| formula | method | remark | mean coordination number of O |
|---|---|---|---|
| non-crystalline In-Mg-Zn oxide with In, Mg and Zn in a 3:1:2 molar ratio | r2SCAN meta-GGA | a learned potential made the glass; not checked against measurements | 3.91 |